Calculated properties

Compound, Space group, Theory, γ_surf [J/m2]
Ti6C (0001), "P-31m, trigonal", r2SCAN meta-GGA, 2.30